First-principles data

With HSE06, we obtain for Se on Si's site in amorphous Si3N4 (remark: this method missed its lab check in oxides; a learned potential made the glass; only 3 of 6 sites gave a value) a site-to-site standard deviation of the vertical transition level (+2 → +1) relative to the valence band maximum of 0.83 eV.
Calculations on the cobalt interstitial in a-La$_{40}$O$_{60}$ with HSE06 (remark: this method missed its lab check; a learned potential made the glass) yield a site-to-site standard deviation of the vertical transition level (+4 → +3) relative to the valence band maximum of 0.24 eV.